DFT results

HSE06 with spin–orbit coupling gives the In0.25Al0.3125Ga0.4375N/Ga0.5Al0.5N heterojunction grown on GaN(0001) a ΔEc (second layer relative to the first layer) of 0.899 eV, a calculated Eg(first layer) of 2.904 eV and a calculated Eg(second layer) of 4.121 eV.

a dielectric-dependent hybrid with spin–orbit coupling gives La0.5Bi0.5Al0.75Sc0.25O3/NaTa0.75Nb0.25O3 on NaTa0.75Nb0.25O3(001) (remark: this method failed a lab check: barrier for electrons) a ΔEc (second layer relative to the first layer) of -0.476 eV.